Calculated properties

crystal & space group & system & method & remark & result \\
\hline
Ca4Ag4Te4ICl3 & Cm & - & r2SCAN+D3(BJ) & - & hole mass (harmonic mean over directions) 0.566 m_e \\
Ce3SnS8 & Pm-3m, No. 221 & - & SevenNet-0 (machine-learned potential) & - & formation energy -1.3 eV per atom \\
LaYCu2O2Te2 & P4mm & I substituting for Te (site 1 of 2), 1 in 8 & PBEsol & - & substitution energy 0.5 eV \\
CoNi2AgAl4 & P4/mmm, No. 123 & - & r²SCAN & - & density of states within about 0.4 eV of the Fermi level 0.321 states/eV per atom; spin polarisation near the Fermi level -15.46 %; largest spin moment on one atom 1.093 μB \\
CaNi4Si6 & I-42m, No. 121 & - & r²SCAN & - & lattice constant a 6.059 Å; lattice constant c 8.406 Å \\
TiCuAgF8 & P3m1, No. 156 & - & r²SCAN & - & density of states within about 0.4 eV of the Fermi level 0.149 states/eV per atom; spin polarisation near the Fermi level -60.47 %; largest spin moment on one atom 0.826 μB \\
Cu4GaP10 & R3m & Ag substituting for Cu (6-fold site), 1 in 8 & PET-OMat-S (machine-learned potential) & - & substitution energy 0.1 eV \\
Pt2PdSe6 & P-31m & sheet, 1 layer & r2SCAN+rVV10 & - & ionization energy 5.9 eV \\
YAgSn & - & (10-10) slab, about 8 Å thick & r²SCAN & - & density of states within about 0.2 eV of the Fermi level 0.524 states/eV per atom \\
zircon-type BiVO4 & - & Li substituting for vanadium, 1 in 6 & HSE06 & - & calculated widest gap near the Fermi level 1.996 eV; calculated gap between filled and empty levels 1.996 eV \\
Sc4Pd2Ag & - & (0001) slab, about 15 Å thick (on the ordered crystal's own axes), with Zr for the outermost Sc & HSE06 & - & work function 2.7 eV \\
Ta2Ru3Al (101) & P4/mmm, No. 123 & 5.9 Å film & PBEsol & - & work function 4.0 eV \\
NbCrGaC & P6_3mc, No. 186 & - & PBEsol & - & density of states within about 0.2 eV of the Fermi level 0.648 states/eV per atom; shear modulus (Hill average) 106.4 GPa; Young's modulus (Hill average) 268.9 GPa; elastic constant C11 307.6 GPa; elastic constant C12 97.54 GPa; elastic constant C13 151.9 GPa \\
Pd5NiGeSi2 (010) & Amm2, No. 38 & 11.3 Å film & HSE06 & - & density of states within about 0.2 eV of the Fermi level 0.192 states/eV per atom \\
Ga2B3N5 & Cm & Zn substituting for Ga (site 1 of 2), 1 in 6 & CAM-B3LYP & doubtful & net spin moment of the cell 0.000 μB; largest spin moment on one atom 0.001 μB \\
Ti3CuPt2 & P4/mmm & - & r2SCAN+SOC & - & volume 15 Å³ per atom \\
V5S8 & C2/m & Ta substituting for V (site 2 of 3), 1 in 10 & r²SCAN & doubtful: the cells may be in different spin or electronic states, so their differences needn't come from the stated change & substitution energy -1.0 eV \\
ilmenite NiTiO3 & R-3, No. 148 & Zr substituting for Ni, 1 in 8 & r2SCAN+rVV10 & not the ground state & net spin moment of the cell 12 μB; largest spin moment on one atom 1.606 μB \\
SbSe2 & R-3m, No. 166 & 2D sheet, 2 layers & r2SCAN+D3(BJ) & doubtful: the result may have an error that comes from the set-up or the analysis & work function 5.4 eV \\
RuRhCoAl & P3m1, No. 156 & - & PBEsol & - & calculated band gap 0.0 eV \\
D022 TaPd3 & I4/mmm & Re substituting for Pd (site 1 of 2), 1 in 27 & r²SCAN & - & substitution energy 1.5 eV \\
Sr2Ga3 & Fdd2, No. 43 & - & SG4 & doubtful: it includes the strain energy of another functional's geometry & formation energy -0.4 eV per atom \\
PbZnS2 & P3m1, No. 156 & - & r2SCAN+rVV10 & - & calculated widest gap near the Fermi level 0.450 eV; calculated gap between filled and empty levels 0.450 eV \\
TaV2Co5 & I4/mmm & (100) surface, 7.2 Å film & PBEsol & - & mean distance to the nearest neighbour 2.372 Å; distance between the film's outermost nuclei 5.592 Å; shortest distance between two atoms 2.283 Å \\
TiNiAl5 & Cm, No. 8 & - & EAM (force field) & - & volume 16 Å³ per atom \\
Y2ScAlO6 & P2_1/c, No. 14 & - & WC & - & hole mass (harmonic mean over directions) 1.035 m_e \\
Nb4Rh & R-3m, No. 166 & neutral Nb vacancy defect (next to 5 Nb and 3 Rh), 35-atom cell & r²SCAN & - & mean outward shift of the defect site's first shell of neighbours -0.038 Å; largest shift of a host atom 0.155 Å \\
HfSe3 & - & neutral Hf vacancy defect in a sheet, 32-atom cell, Hf-rich & PBEsol & - & formation energy 6.5 eV \\
TaSnSe2 & P63/mmc & neutral B interstitial, 32-atom cell & r²SCAN & doubtful: the cells may differ in a second way, such as a distortion that only some of them made, so their differences needn't come from the stated change & largest shift of a host atom 1.258 Å \\
Zr3Ti3NbN7 & R3m, No. 160 & Hf substituting for Zr (site 2 of 3), 11.1% Hf & r²SCAN & - & density of states within about 0.4 eV of the Fermi level 0.383 states/eV per atom \\
GeSb2Te4 & R3m & sheet, 2 layers & rev-vdW-DF2 & doubtful & work function 5.3 eV \\
Mn2Fe3Co2 & C2/m & (110) surface, 11.4 Å film & r²SCAN & - & mean distance to the nearest neighbour 2.410 Å; distance between the film's outermost nuclei 10.84 Å; shortest distance between two atoms 2.270 Å \\